crystal	case	method	remark	result
amorphous SiO2 with 4.1 OH per nm²	band of the Si-O stretch of OH bonded to Si (mixed with the motion of the slab's own bonds; the 3rd highest in wavenumber of 3 such; one mode per cell) at the reacting site after the step O-H* + HfCl4 → O-HfCl3* + HCl, 1.5 nm² cell	PBEsol	not checked against measurements; one small patch, and a learned potential made the glass; the product may have lower forms; rough, from few k-points	total in-plane IR intensity per cell (both components added) 240 km/mol
Si(100)-(2×1):Cl with one Cl on each dimer atom	etch step (*Si)2SiCl2 + Br(g) → (*Si)SiBrCl2 + *Si• (Br• breaking the Si-Si back bond; once the site has reacted with 1 Cl2), 1.18 nm^2 surface supercell	r2SCAN+rVV10	includes the strain of a crowded layer; the path was followed in a higher electronic state	length of the newly formed Si-Br bond in the product 2.22 Å